At the PBEsol level, tetragonal TaPd (space group P4/nmm) shows a bulk modulus K of 228 GPa. According to r2SCAN, tetragonal rubidium uranate (space group I4/mmm) has a bulk modulus K of 59 GPa. According to r2SCAN, orthorhombic Ni$_3$Sn (space group Pmmn) has a bulk modulus K of 187 GPa. According to r2SCAN+U, triclinic CuCd$_2$(PO$_4$)$_2$ (space group P$\bar{1}$) has a bulk modulus K of 83 GPa. At the r2SCAN level, monoclinic CuAlSeS (space group Cc) shows a bulk modulus K of 80 GPa. According to r2SCAN, orthorhombic Cu$_2$SnTeS$_2$ (space group Cmc2$_1$) has a bulk modulus K of 64 GPa. At the r2SCAN level, orthorhombic Pt$_{31}$IrS$_{32}$ (space group Immm) shows a bulk modulus K of 144 GPa. At the r2SCAN+rVV10 level, rhombohedral PdAu (space group R$\bar{3}$m) shows a bulk modulus K of 183 GPa. At the r2SCAN+rVV10 level, rhombohedral strontium orthoborate (space group R$\bar{3}$c) shows a bulk modulus K of 86 GPa. At the r2SCAN+rVV10 level, Sc4GaTe3 (space group P2/c) shows a bulk modulus K of 67 GPa. According to r2SCAN, La2Ni5B4 (space group C2/m) has a bulk modulus K of 147 GPa. At the r2SCAN level, orthorhombic TaMoB$_3$ (space group Cmcm) shows a bulk modulus K of 317 GPa. According to r2SCAN, cubic ZrRh (space group Pm$\bar{3}$m) has a bulk modulus K of 175 GPa. At the r2SCAN level, orthorhombic Sc$_2$Ni$_3$Ge$_5$ (space group Ibam) shows a bulk modulus K of 126 GPa. According to LDA, LiPt7 (space group Fm-3m) has a bulk modulus K of 273 GPa. According to r2SCAN, ScNbNi6 (space group P63/mmc) has a bulk modulus K of 201 GPa.